Compound  Space group  Case  Theory  Average nearest-neighbor outward relaxation at the defect site [Å]  max. displacement of host atoms [Å]
monoclinic ordered Si0.5Ge0.5  Cm  neutral Si-on-Ge antisite (Si(Ge)) (site 3 of 5), supercell of 30 atoms  GGA-PBE  -0.044  0.047
wurtzite SnC  -  neutral C-site vacancy (V(C)), supercell of 36 atoms  GGA-PBEsol  -0.076  0.078
monoclinic Al2Ga3InN6  Pm  neutral N-site vacancy (V(N)) (site 4 of 6), supercell of 24 atoms  r²SCAN  -0.005  0.093
trigonal HgCd3Se2Te2  P3m1  neutral Te-site vacancy (V(Te)) (next to 1 Cd and 3 Hg), supercell of 32 atoms  GGA-PBEsol  -0.351  0.739